Simulation summary

crystal, symmetry, case, theory, remark, result
monoclinic hafnium dioxide, -, "Sn(i) center, ground-state configuration along the migration path", r2SCAN, not checked against measurements, minimum principal component of the elastic dipole tensor for q = 0 (positive = expansive) 12.8 eV; middle principal value of the elastic dipole tensor Pij at q = 0 (positive = expands the crystal) 28.2 eV; maximum eigenvalue of the elastic dipole tensor Pij for q = 0 (positive = expansive) 33.3 eV
wurtzite AlN, P63mc, "vacancy of N, in its lowest form at each charge", DD-r²SCAN, not checked against measurements, minimum principal component of the elastic dipole tensor for q = 0 (positive = expansive) -3.8 eV; middle principal value of the elastic dipole tensor Pij at q = 0 (positive = expands the crystal) -2.4 eV; maximum eigenvalue of the elastic dipole tensor Pij for q = 0 (positive = expansive) 5.3 eV
4H-SiC, P63mc, "O on C's site next to a vacancy of C, in the lowest form on its migration path", PBEsol, a rival form or path lies close; not checked against measurements, "lowest eigenvalue of the elastic dipole tensor in charge state +2, with the Fermi level at the VBM (positive for lattice expansion) -25.3 eV; elastic dipole P_mid (intermediate eigenvalue, positive for outward expansion of the crystal), charge +2, EF = VBM -2.3 eV; highest elastic dipole principal value for the defect with charge +2, Fermi level at the top of the valence band (expansion positive) 20.3 eV"
corundum (aluminium oxide), -, "Mo(Al) center, minimum-energy configuration at every charge state", r2SCAN, the supercell may bias an open shell's anisotropy; not checked against measurements, "lowest eigenvalue of the elastic dipole tensor in charge state -1, with the Fermi level at the VBM (positive for lattice expansion) 7.9 eV; elastic dipole P_mid (intermediate eigenvalue, positive for outward expansion of the crystal), charge -1, EF = VBM 22.9 eV; highest elastic dipole principal value for the defect with charge -1, Fermi level at the top of the valence band (expansion positive) 22.9 eV"
silicon-I, -, "Bi(Si)–V(Si) pair, ground-state configuration along the migration path", r2SCAN, this method missed its lab check, "lowest eigenvalue of the elastic dipole tensor in charge state -1, with the Fermi level at the VBM (positive for lattice expansion) -0.9 eV; elastic dipole P_mid (intermediate eigenvalue, positive for outward expansion of the crystal), charge -1, EF = VBM -0.6 eV; highest elastic dipole principal value for the defect with charge -1, Fermi level at the top of the valence band (expansion positive) -0.6 eV"